Calculated properties

[SevenNet-l3i5 (machine-learned potential)] wurtzite MgO in P63mc, neutral Mg vacancy, 48-atom cell, O-rich: defect formation energy = 3.1 eV
[PET-OMat-S (machine-learned potential)] hexagonal close-packed magnesium metal, neutral magnesium self-interstitial, 36-atom supercell, referenced to the pure elements: defect formation energy = 2.3 eV
[PET-OMat-S (machine-learned potential)] Co3NiSi8 in #139, neutral cobalt vacancy (site 2 of 2), 24-atom supercell, referenced to the pure elements: defect formation energy = 2.6 eV
[PBE+D3(BJ)] NbWS2Se2 in #187, neutral niobium vacancy, 24-atom supercell, referenced to the pure elements: defect formation energy = 4.0 eV
[PBE+D3] Al2O3 in Pbcn, neutral O vacancy (site 2 of 2), 40-atom cell, O-rich (remark: doubtful: it includes the strain energy of another functional's geometry): defect formation energy = 6.7 eV
[PBE+D3(BJ)] WSSe in #6, neutral tungsten vacancy (site 2 of 4), 24-atom supercell, referenced to the pure elements: defect formation energy = 5.4 eV
[MACE-MPA-0+D3(BJ) (machine-learned potential)] Pb2HfZrO6 in #160, neutral oxygen vacancy (3-fold site), 30-atom supercell, referenced to the pure elements: defect formation energy = 5.0 eV
[PBE+D3(BJ)] GaAl3N4 in P-42m, neutral Li interstitial, under -3% of biaxial strain in the (001) plane, 32-atom cell, from the pure elements (remark: doubtful: it includes the strain energy of another functional's geometry): defect formation energy = 2.4 eV
[PBE] GeSiCSn in #156, neutral silicon self-interstitial, 32-atom supercell, referenced to the pure elements (remark: doubtful: it includes the strain energy of another functional's geometry): defect formation energy = 3.9 eV
[r²SCAN+rVV10] TiMoSe2Te2 in #156, neutral antisite selenium on the molybdenum sublattice, 24-atom supercell, referenced to the pure elements (remark: doubtful: it includes the strain energy of another functional's geometry): defect formation energy = 4.4 eV
[MACE-MPA-0 (machine-learned potential)] InGaAl4N6 in #8, neutral copper interstitial defect, 36-atom supercell, referenced to the pure elements: defect formation energy = 4.1 eV
[AM05] ordered Sc0.75In0.25N in #221, neutral indium vacancy, 32-atom supercell, referenced to the pure elements (remark: doubtful: it includes the strain energy of another functional's geometry): defect formation energy = 4.2 eV
[SevenNet-l3i5 (machine-learned potential)] RbZn4As3 in #123, neutral rubidium vacancy, 32-atom supercell, referenced to the pure elements: defect formation energy = 1.7 eV
[LAK] Al3PAs2 in #156, neutral phosphorus vacancy, biaxially strained by +1.2% in the (0001) plane ({111} in cubic notation), cell of 24 atoms, elemental reference states (remark: doubtful: it includes the strain energy of another functional's geometry): defect formation energy = 4.6 eV
[revPBE+D3(BJ)] In4GaAlP6 in #1, neutral indium vacancy (site 2 of 4), 36-atom supercell, referenced to the pure elements (remark: doubtful: it includes the strain energy of another functional's geometry): defect formation energy = 4.2 eV
[PBEsol] CrSi2 (chromium disilicide) in #139, neutral hydrogen interstitial defect, Cr-rich case, periodic cell with 27 atoms (remark: doubtful: it includes the strain energy of another functional's geometry): defect formation energy = 1.1 eV
[MACE-MPA-0+D3(BJ) (machine-learned potential)] ordered Mg0.5Zn0.5O in #160, neutral oxygen self-interstitial, 28-atom supercell, referenced to the pure elements: defect formation energy = 1.1 eV
[r2SCAN] Cu3In2AlO6 in C2/m, neutral Cu vacancy (4-fold site), 36-atom cell, from the pure elements: defect formation energy = 1.2 eV
[TPSS] InGaAl2P4 in #156, neutral antisite phosphorus on the indium sublattice, 32-atom supercell, referenced to the pure elements (remark: doubtful: it includes the strain energy of another functional's geometry): defect formation energy = 1.6 eV
[PBE+D3(BJ)] BiSbTe3, neutral antisite tellurium on the bismuth sublattice in a sheet, 20-atom supercell, referenced to the pure elements (remark: doubtful: it includes the strain energy of another functional's geometry): defect formation energy = 1.2 eV
[revPBE] InGaPSb in #160, neutral indium vacancy, 28-atom supercell, referenced to the pure elements (remark: doubtful: it includes the strain energy of another functional's geometry): defect formation energy = 0.4 eV
[PBE+D3(BJ)] Li2AuGe in F-43m, neutral Li vacancy (next to 4 Au and 4 Li), 32-atom cell, from the pure elements (remark: doubtful: it includes the strain energy of another functional's geometry): defect formation energy = 1.5 eV
[PET-OMat-S (machine-learned potential)] tetragonal silicon disulfide, neutral silicon vacancy, Si-rich case, periodic cell with 24 atoms: defect formation energy = 4.7 eV
[PET-OMAD-S+D3(BJ) (machine-learned potential)] ordered Sn0.3Ge0.4Si0.3 in #160, neutral antisite germanium on the tin sublattice (next to 1 Ge and 3 Si), 30-atom supercell, referenced to the pure elements: defect formation energy = -0.2 eV